At the EAM (force field) level, W2Ti (P63/mmc) shows a V/N of 18.2 Å³/atom.